Computed values

## Sr2PtZn3Ge4 (P-4m2)
r2SCAN meta-GGA results
maximum ρλ over the transport axes: 37.4 ×10⁻¹⁶ Ω m²

## RhPd6Zn5 (Cmmm, #65)
r2SCAN meta-GGA results
maximum ρλ over the transport axes: 24.4 ×10⁻¹⁶ Ω m²

## Mg3In5 (I4/mmm)
r2SCAN meta-GGA results
maximum ρλ over the transport axes: 10.8 ×10⁻¹⁶ Ω m²

## Ti3Zn2In (P4/mmm, #123)
r2SCAN meta-GGA results
maximum ρλ over the transport axes: 42.8 ×10⁻¹⁶ Ω m²

## Ti2Mn (I4/mmm, #139)
r2SCAN meta-GGA results
maximum ρλ over the transport axes: 15.7 ×10⁻¹⁶ Ω m²
degree of transport spin polarisation: 50 %

## Y2MnNi3P4 (P-4m2, #115)
r2SCAN meta-GGA results
maximum ρλ over the transport axes: 48.3 ×10⁻¹⁶ Ω m²

## CrAlB4 (Immm)
r2SCAN meta-GGA results
maximum ρλ over the transport axes: 54.0 ×10⁻¹⁶ Ω m²

## Y4Rh2Au (R-3m, #166)
r2SCAN meta-GGA results
maximum ρλ over the transport axes: 17.7 ×10⁻¹⁶ Ω m²